Simulation summary

- amorphous InGaZnO4 of low density (5.53 g/cm³), O atom (bonded to 1 Ga and 2 Zn at 1.82 to 1.91 Å), defect-free, quenched sample 2: r2SCAN with semicore states (remark: such values missed their lab check; a learned potential made the glass) ¹⁷O C_Q 5.34 MHz
- amorphous In-Ga-Zn oxide (In:Ga:Zn = 4:2:3), O atom (bonded to 1 In and 2 Zn; 3.71 Å from the defect) at an O vacancy holding one H (charge -1; as H on metal; the missing O was bonded to 2 In and 2 Zn; nearest metals Zn at 1.8 Å, Zn at 1.9 Å, In at 2.1 Å, In at 2.5 Å and Zn at 3.6 Å): HSE06 on r2SCAN geometries (remark: such values missed their lab check; a learned potential made the glass; it may ionize in a larger cell; metals trap two of the electrons, and in HSE06 such forms are almost never as stable as charge +1) ¹⁷O C_Q 5.26 MHz
- amorphous indium zinc oxide with an atomic In:Zn ratio of 1:3, O atom (bonded to 1 In and 4 Zn; 3.57 Å from the defect) at an O vacancy (charge 0; the missing O was bonded to 2 In and 2 Zn; nearest metals Zn at 1.6 Å, Zn at 1.8 Å, In at 1.9 Å, In at 2.8 Å and Zn at 2.9 Å): DFT (r2SCAN) (remark: such values missed their lab check; a learned potential made the glass) ¹⁷O C_Q -1.29 MHz, electric field gradient asymmetry parameter 0.35
- amorphous In-Ga-Zn oxide (In:Ga:Zn = 10:1:1), O atom (bonded to 3 In; 3.13 Å from the defect) at an O vacancy holding one H (charge +1; as H on metal; the missing O was bonded to 4 In; nearest metals In at 2.2 Å, In at 2.2 Å, In at 2.3 Å, In at 2.3 Å and In at 3.4 Å): LAK on r2SCAN geometries (remark: such values missed their lab check; a learned potential made the glass) ¹⁷O C_Q 2.29 MHz
- amorphous In-Ga-Zn oxide (In:Ga:Zn = 1:2:1), O atom (bonded to 1 In, 2 Ga and 1 Zn; 3.74 Å from the defect) at interstitial H (charge +1; as a hydroxyl; nearest metals Zn at 2.5 Å, Zn at 2.5 Å, Zn at 2.5 Å, Ga at 3.2 Å and Ga at 3.2 Å): LAK on r2SCAN geometries (remark: such values missed their lab check; a learned potential made the glass) ¹⁷O C_Q 1.21 MHz
- amorphous In-Ga oxide (In:Ga = 2:1), O atom (neighbours In at 2.06 Å (which has 4 O), In at 2.06 Å (4 O), In at 2.39 Å (6 O); 3.32 Å from the defect) at interstitial H (charge -1; as H on metal; nearest metals Ga at 1.8 Å, In at 1.8 Å, In at 2.9 Å, Ga at 3.0 Å and Ga at 3.3 Å): LAK on r2SCAN geometries (remark: such values missed their lab check; a learned potential made the glass; usually not the lowest form at this charge) ¹⁷O C_Q 5.54 MHz, electric field gradient asymmetry parameter 0.73
- amorphous In-Zn oxide (In:Zn = 1:1), O atom (bonded to 3 In and 1 Zn; 3.83 Å from the defect) (the higher in coupling of 2 such) at an O vacancy (charge +2; the missing O was bonded to 4 In; nearest metals In at 1.8 Å, In at 2.3 Å, In at 2.7 Å, In at 2.7 Å and In at 3.4 Å): DFT (r2SCAN) (remark: such values missed their lab check; a learned potential made the glass; the structure isn't a minimum in HSE06; includes a lasting rearrangement of the glass; the sign means little, as η is near 1) ¹⁷O C_Q -2.07 MHz, electric field gradient asymmetry parameter 0.99
- amorphous mixed oxide of indium, gallium and zinc in the atomic proportions 1:3:6, O atom (bonded to 1 Ga and 3 Zn; 3.75 Å from the defect) at interstitial H (charge -1; as H on metal; nearest metals Zn at 1.6 Å, Zn at 1.7 Å, Ga at 2.3 Å, Zn at 2.9 Å and Zn at 3.0 Å): LAK on r2SCAN geometries (remark: such values missed their lab check; a learned potential made the glass; usually not the lowest form at this charge) ¹⁷O C_Q 3.32 MHz
- amorphous indium gallium oxide with an atomic In:Ga ratio of 3:1, O atom (neighbours Ga at 1.85 Å (which has 4 O), In at 2.17 Å (5 O), In at 2.23 Å (6 O), In at 2.56 Å (6 O); 2.81 Å from the defect) at interstitial H (charge -1; as H on metal; nearest metals In at 1.9 Å, In at 2.0 Å, Ga at 2.8 Å, Ga at 3.2 Å and In at 3.4 Å): HSE06 on r2SCAN geometries (remark: such values missed their lab check; a learned potential made the glass; usually not the lowest form at this charge) ¹⁷O C_Q -3.09 MHz, electric field gradient asymmetry parameter 0.32
- amorphous indium gallium oxide with an atomic In:Ga ratio of 1:1, O atom (bonded to 1 In and 2 Ga; 3.08 Å from the defect) at an O vacancy (charge +2; the missing O was bonded to 3 In and 1 Ga; nearest metals In at 2.2 Å, Ga at 2.3 Å, In at 2.5 Å, In at 2.6 Å and Ga at 3.8 Å): LAK on r2SCAN geometries (remark: such values missed their lab check; a learned potential made the glass; the sign means little, as η is near 1) ¹⁷O C_Q -3.86 MHz
- amorphous mixed oxide of indium, gallium and zinc in the atomic proportions 2:2:1, O atom (bonded to 1 In and 2 Ga; 2.54 Å from the defect) at interstitial H (charge -1; as a hydroxyl; nearest metals In at 2.6 Å, In at 2.6 Å, In at 2.8 Å, Zn at 3.1 Å and In at 3.2 Å): LAK on r2SCAN geometries (remark: such values missed their lab check; a learned potential made the glass; metals trap two of the electrons, and in HSE06 such forms are almost never as stable as charge +1; includes a lasting rearrangement of the glass) ¹⁷O C_Q 4.54 MHz
- amorphous In-Ga-Zn oxide (In:Ga:Zn = 3:1:1), O atom (bonded to 2 In, 1 Ga and 1 Zn; 3.69 Å from the defect) at interstitial H (charge -1; as a hydroxyl; nearest metals In at 2.7 Å, In at 2.8 Å, In at 2.9 Å, In at 3.0 Å and Zn at 3.1 Å): LAK on r2SCAN geometries (remark: such values missed their lab check; a learned potential made the glass; metals trap two of the electrons, and in HSE06 such forms are almost never as stable as charge +1; includes a lasting rearrangement of the glass) ¹⁷O C_Q -3.40 MHz
- amorphous In-Ga-Zn oxide (In:Ga:Zn = 4:1:1), O atom (bonded to 3 In and 1 Zn; 3.95 Å from the defect) at an O vacancy holding one H (charge -1; as H on metal; the missing O was bonded to 3 In and 1 Ga; nearest metals In at 1.6 Å, In at 1.7 Å, In at 2.5 Å, In at 3.3 Å and In at 3.4 Å): LAK on r2SCAN geometries (remark: such values missed their lab check; a learned potential made the glass; it may ionize in a larger cell; metals trap two of the electrons, and in HSE06 such forms are almost never as stable as charge +1) ¹⁷O C_Q 2.82 MHz
- amorphous In-Ga-Zn oxide (In:Ga:Zn = 1:3:2), O atom (bonded to 3 Ga; 3.77 Å from the defect) at interstitial H (charge -1; as a hydroxyl; nearest metals Ga at 2.3 Å, Zn at 2.5 Å, Ga at 2.8 Å, Zn at 2.8 Å and Ga at 2.9 Å): LAK on r2SCAN geometries (remark: such values missed their lab check; a learned potential made the glass; metals trap two of the electrons, and in HSE06 such forms are almost never as stable as charge +1) ¹⁷O C_Q 4.89 MHz
- amorphous indium zinc oxide with an atomic In:Zn ratio of 1:2, O atom (bonded to 2 In and 2 Zn; 3.15 Å from the defect) at an O vacancy (charge 0; the missing O was bonded to 1 In and 3 Zn; nearest metals In at 1.3 Å, Zn at 1.7 Å, Zn at 2.4 Å, Zn at 2.6 Å and Zn at 3.5 Å): DFT (r2SCAN) (remark: such values missed their lab check; a learned potential made the glass) ¹⁷O C_Q 1.77 MHz, electric field gradient asymmetry parameter 0.56
- amorphous mixed oxide of indium, gallium and zinc in the atomic proportions 5:1:3, O atom (bonded to 1 Ga and 2 Zn; 3.32 Å from the defect) at interstitial H (charge -1; as a hydroxyl; nearest metals Zn at 2.3 Å, Zn at 2.6 Å, Zn at 2.6 Å, In at 2.7 Å and Ga at 3.0 Å): HSE06 on r2SCAN geometries (remark: such values missed their lab check; a learned potential made the glass; it may ionize in a larger cell; metals trap two of the electrons, and in HSE06 such forms are almost never as stable as charge +1) ¹⁷O C_Q -4.56 MHz
- amorphous mixed oxide of indium, gallium and zinc in the atomic proportions 1:1:4, O atom (bonded to 1 In, 1 Ga and 1 Zn; 3.09 Å from the defect) at an O vacancy (charge 0; the missing O was bonded to 1 In, 1 Ga and 1 Zn; nearest metals In at 1.1 Å, Zn at 1.8 Å, Ga at 2.9 Å, Zn at 3.1 Å and Zn at 3.3 Å): HSE06 on r2SCAN geometries (remark: such values missed their lab check; a learned potential made the glass) ¹⁷O C_Q 4.53 MHz
- amorphous In2O3, O atom (bonded to 3 In at 2.03 to 2.13 Å) (the highest in coupling of 3 such), defect-free, quenched sample 4: r2SCAN with semicore states (remark: such values missed their lab check; a learned potential made the glass) ¹⁷O C_Q 5.96 MHz
- amorphous mixed oxide of indium, gallium and zinc in the atomic proportions 5:1:6, O atom (bonded to 2 In and 1 Zn; 2.90 Å from the defect) at interstitial H (charge +1; as a hydroxyl; nearest metals Zn at 2.3 Å, Zn at 2.5 Å, In at 2.5 Å, In at 2.7 Å and In at 2.9 Å): DFT (r2SCAN) (remark: such values missed their lab check; a learned potential made the glass) ¹⁷O C_Q 5.08 MHz, electric field gradient asymmetry parameter 0.29
- amorphous Ga-Zn oxide (Ga:Zn = 1:2), O atom (bonded to 1 Ga and 3 Zn; 2.87 Å from the defect) at an O vacancy holding two H (charge +2; as one H on metal and a hydroxyl; the missing O was bonded to 1 Ga and 3 Zn; nearest metals Ga at 1.9 Å, Zn at 1.9 Å, Zn at 2.1 Å, Zn at 2.8 Å and Zn at 3.3 Å): DFT (r2SCAN) (remark: such values missed their lab check; a learned potential made the glass) ¹⁷O C_Q 3.57 MHz, electric field gradient asymmetry parameter 0.46
- amorphous indium gallium oxide with an atomic In:Ga ratio of 1:2, O atom (bonded to 1 In and 3 Ga; 3.25 Å from the defect) at interstitial H (charge +1; as a hydroxyl; nearest metals Ga at 2.3 Å, In at 2.5 Å, In at 2.5 Å, Ga at 2.7 Å and Ga at 2.9 Å): HSE06 on r2SCAN geometries (remark: such values missed their lab check; a learned potential made the glass) ¹⁷O C_Q 2.56 MHz
- amorphous In-Ga-Zn oxide (In:Ga:Zn = 3:1:2), O atom (bonded to 2 In and 1 Zn at 1.93 to 2.13 Å), defect-free, quenched sample 3: r2SCAN with semicore states (remark: such values missed their lab check; a learned potential made the glass) ¹⁷O C_Q 5.52 MHz
- amorphous mixed oxide of indium, gallium and zinc in the atomic proportions 2:1:2, O atom (bonded to 3 Zn at 1.90 to 1.94 Å), sample 3, generated by quenching, no defect introduced: LAK on r2SCAN geometries (remark: such values missed their lab check; a learned potential made the glass) ¹⁷O C_Q 2.62 MHz
- amorphous mixed oxide of indium, gallium and zinc in the atomic proportions 2:1:3, O atom (bonded to 2 In and 1 Ga; 2.95 Å from the defect) at an O vacancy holding one H (charge +1; as H on metal; the missing O was bonded to 1 In, 1 Ga and 2 Zn; nearest metals Ga at 1.8 Å, Zn at 2.0 Å, Zn at 2.4 Å, In at 2.6 Å and Zn at 3.5 Å): HSE06 on r2SCAN geometries (remark: such values missed their lab check; a learned potential made the glass; the sign means little, as η is near 1) ¹⁷O C_Q 4.44 MHz
- amorphous In-Ga-Zn oxide (In:Ga:Zn = 2:1:1), O atom (bonded to 2 In and 1 Ga at 1.85 to 2.14 Å), defect-free, quenched sample 3: r2SCAN with semicore states (remark: such values missed their lab check; a learned potential made the glass) ¹⁷O C_Q 4.30 MHz
- amorphous mixed oxide of indium, gallium and zinc in the atomic proportions 1:1:2, O atom (bonded to 2 In and 1 Zn; 3.00 Å from the defect) at an O vacancy holding one H (charge -1; as H on metal; the missing O was bonded to 1 In and 2 Zn; nearest metals Zn at 1.6 Å, Zn at 1.9 Å, In at 2.0 Å, Zn at 3.0 Å and Zn at 3.1 Å): DFT (r2SCAN) (remark: such values missed their lab check; a learned potential made the glass; it may ionize in a larger cell; metals trap two of the electrons, and in HSE06 such forms are almost never as stable as charge +1) ¹⁷O C_Q 4.91 MHz, electric field gradient asymmetry parameter 0.26
- amorphous In-Zn oxide (In:Zn = 5:1), O atom (bonded to 2 In and 2 Zn; 3.62 Å from the defect) at an O vacancy (charge 0; the missing O was bonded to 4 In; nearest metals In at 1.8 Å, In at 2.0 Å, In at 2.8 Å, In at 2.8 Å and In at 3.7 Å): HSE06 on r2SCAN geometries (remark: such values missed their lab check; a learned potential made the glass; the structure isn't a minimum in HSE06; it may ionize in a larger cell; includes a lasting rearrangement of the glass) ¹⁷O C_Q -3.75 MHz
- amorphous Ga₂O₃, O atom (bonded to 3 Ga at 1.86 to 1.90 Å), sample 4, generated by quenching, no defect introduced: HSE06 on r2SCAN geometries (remark: such values missed their lab check; a learned potential made the glass) ¹⁷O C_Q 6.30 MHz
- amorphous Ga-Zn oxide (Ga:Zn = 2:1), O atom (bonded to 3 Ga at 1.88 to 1.94 Å), defect-free, quenched sample 2: LAK on r2SCAN geometries (remark: such values missed their lab check; a learned potential made the glass) ¹⁷O C_Q 5.56 MHz